DFT results

compound; space group; system; functional; remark; result
Sc3Zr2Co2 (001) surface; C2/m; t_film = 7.4 Å; PBEsol; -; surface energy γ 1.55 J/m2
ordered ZnSnAsP0.5Sb0.5; P1; -; HSE06; doubtful: it includes the strain energy of another functional's geometry; mixing energy relative to Zn2Sn2As3Sb and Zn2Sn2P3Sb in the C2 structure -3.763 meV/atom
Mg2Zn3Se4Te; R3m; -; SevenNet-l3i5 (machine-learned potential); -; lowest ω_opt(Γ) (< 0 if imaginary) 29.64 cm^-1
ordered Hg0.5Zn0.5S0.25Te0.75; Cm; -; SevenNet-l3i5 (machine-learned potential); -; lowest ω_opt(Γ) (< 0 if imaginary) 18.80 cm^-1
Rh2NiGe; Fm-3m; -; PBEsol; -; E_form -0.32 eV per atom
SrIrNiSb2; -; (100) surface slab, ≈11-Å-thick layer with the outermost Ir substituted by Co, indices in the ordered crystal's lattice basis; r²SCAN; -; "density of states within about 0.2 eV of the Fermi energy 0.521 states/eV per atom; spin polarization P close to the Fermi level 4.02 %; highest spin moment of any atom 1.796 Bohr magnetons"
Y4CN; Imma; -; TM; -; density of states within about 0.4 eV of the Fermi energy 0.816 states/eV per atom
HfIrCoIn (110) surface; F-43m; t_film = 6.7 Å; PBEsol; -; density of states within about 0.2 eV of the Fermi energy 0.746 states/eV per atom
ZrS3 (zirconium trisulphide); P2_1/m; Ag_Zr center, 1/8 substitution; M05; -; "calculated highest occupied to lowest unoccupied eigenvalue gap 1.140 eV; total magnetic moment per cell 1 Bohr magnetons; highest spin moment of any atom 0.227 Bohr magnetons"
NaGaAs; C2/m; neutral V_Na center, vs. pure elements, 36 atoms/cell; r²SCAN+D3(BJ); doubtful: it includes the strain energy of another functional's geometry; ΔE_f 1.62 eV
Al11SiAs4Sb8; Cm; -; r²SCAN; -; "length of lattice vector a 14.68 Å; b lattice parameter 8.580 Å; lattice parameter c 12.68 Å"
Ba4HfRu3O12; R-3m; -; r²SCAN; -; net magnetization 0.20 μ_B/atom
CrRh2Co; I4/mmm; -; PBEsol+DMFT; -; "largest local d moment surviving at long times in the paramagnet 1.467 Bohr magnetons; largest instantaneous d-electron local moment 2.576 Bohr magnetons"
chalcopyrite CGSe; -; Ru_Ga center, 1/8 substitution; PBEsol; -; substitution energy E_sub 2.50 eV
Pt2Sn (100) surface; I4/mmm; t_film = 3.9 Å; r²SCAN+SOC; -; density of states within about 0.2 eV of the Fermi energy 0.449 states/eV per atom
LiNi2P2; I4/mmm; -; r²SCAN+SOC; -; density of states within about 0.4 eV of the Fermi energy 0.491 states/eV per atom